crystal & symmetry & functional & result \\
\hline
Rb₃AcPu₂Te₆ & C2/m, no. 12 & r2SCAN+rVV10 & effective density of states for holes at T = 300 K 7.5e+18 per cm³; VB1–VB2 splitting in the spin channel of the VBM 0.26 eV; depth of the opposite-spin valence-band top below the VBM 0.75 eV \\
EuGa₂(SeO₃)₄ & P2/m, no. 10 & DFT (r2SCAN) & effective density of states for holes at T = 300 K 1.3e+21 per cm³; VB1–VB2 splitting in the spin channel of the VBM 0.00 eV \\
La5Mo4O16 & P1 & r2SCAN+U & effective density of states for holes at T = 300 K 1.8e+20 per cm³; VB1–VB2 splitting in the spin channel of the VBM 0.19 eV; depth of the opposite-spin valence-band top below the VBM 0.47 eV \\
wadsleyite-type Mn₂GeO₄ & - & r2SCAN+U & effective density of states for holes at T = 300 K 2.3e+20 per cm³; VB1–VB2 splitting in the spin channel of the VBM 0.48 eV; depth of the opposite-spin valence-band top below the VBM 0.01 eV \\
TlIn₂TiI₆ & P1, no. 1 & r2SCAN+U+rVV10 & effective density of states for holes at T = 300 K 1.9e+20 per cm³; VB1–VB2 splitting in the spin channel of the VBM 0.08 eV; depth of the opposite-spin valence-band top below the VBM 0.12 eV \\
Ba3CeTiS6 & R-3c & r2SCAN+rVV10 & effective density of states for holes at T = 300 K 4.6e+20 per cm³; VB1–VB2 splitting in the spin channel of the VBM 0.01 eV; depth of the opposite-spin valence-band top below the VBM 0.49 eV \\
Cs2CuCl4 & Pnma & r2SCAN+rVV10 & effective density of states for holes at T = 300 K 1.8e+20 per cm³; VB1–VB2 splitting in the spin channel of the VBM 0.01 eV; depth of the opposite-spin valence-band top below the VBM 0.04 eV \\
Cu2MgO4 & Fd-3m & DFT (r2SCAN) & effective density of states for holes at T = 300 K 5.5e+20 per cm³; VB1–VB2 splitting in the spin channel of the VBM 0.00 eV; depth of the opposite-spin valence-band top below the VBM 0.60 eV \\